First-principles data

When the point defect Zr_Hf in Hf₂TiTaN (No. 123) (sublattice concentration 1/12) is calculated with GGA-PBEsol, the ΔE_sub is 0.02 eV. When the point defect B_Al in In₇AlAs₃Sb₅ (No. 156) (sublattice concentration 1/4) is calculated with MACE-MPA-0 (machine-learned potential), the ΔE_sub is 3.07 eV. We ran HSE on the point defect Te_P in Sr₄PSe₂ (No. 63) (sublattice concentration 1/6) and found that its ΔE_sub is -0.64 eV. We ran rVV10 on the point defect N_S (site 3 of 3) in Ta₂WS₅Se (No. 8) (sublattice concentration 1/20) and found that its ΔE_sub is 1.44 eV. We ran r²SCAN on the point defect Ti_Sc (8-fold site) in Sc₄PtZn₂Ga (No. 166) (sublattice concentration 1/16) and found that its ΔE_sub is 0.69 eV. We ran HSE on the point defect Sb_Ge in potassium germyl (No. 11) (sublattice concentration 1/6) and found that its ΔE_sub is 1.72 eV. We ran r²SCAN on the point defect Zr_Ca (18-fold site) in Ca₃Au₉Sn₂ (No. 12) (sublattice concentration 1/6) (remark: doubtful) and found that its ΔE_sub is 1.03 eV. When the point defect Cu_Pd (site 1 of 4) in Pd₉Al₂Bi (No. 123) (sublattice concentration 1/36) is calculated with PET-OMat-S (machine-learned potential), the ΔE_sub is 0.60 eV. We ran SG4 on the point defect Hf_Zr in Sc₃ZrGe₂C₂ (No. 156) (sublattice concentration 1/4) and found that its ΔE_sub is -0.08 eV. When the point defect Fe_Rh in TiIr₆Rh (No. 225) (sublattice concentration 1/4) is calculated with r²SCAN (remark: doubtful), the ΔE_sub is -0.14 eV. When the point defect Ga_Pt in La₈RuIrPt₂ (No. 10) (sublattice concentration 1/8) is calculated with MACE-MPA-0 (machine-learned potential), the ΔE_sub is 1.96 eV. When the point defect La_Sr in SrHgPb (No. 36) (sublattice concentration 1/8) is calculated with GGA-PBEsol, the ΔE_sub is 0.06 eV. When the point defect In_Sc (site 1 of 2) in YSc₄AlN₆ (No. 47) (sublattice concentration 1/8) is calculated with BEEF-vdW (remark: doubtful: it includes the strain energy of another functional's geometry), the ΔE_sub is 4.49 eV. We ran TM on the point defect Cu_Ta in wolframite indium tantalate (No. 13) (sublattice concentration 1/4) (remark: doubtful: it includes the strain energy of another functional's geometry) and found that its ΔE_sub is 11.85 eV. We ran GGA-PBEsol on Bi substituting for Si in CaSiN2 (I-42d) (1 in 16) and found that its ΔE_sub is 7.02 eV. When S substituting for O in Cs2KIrO6 (Fm-3m) (1 in 24) is calculated with HSE, the ΔE_sub is 1.99 eV.